First-principles data

When Cs2SnAs2S6 (No. 164) is calculated with HSE06, the computed least direct gap is 1.21 eV, the computed band gap with spin-orbit coupling is 1.21 eV and the computed least direct gap with spin-orbit coupling is 1.21 eV. When AgGe2AsS6 (No. 15) is calculated with r²SCAN, the computed least direct gap is 1.53 eV.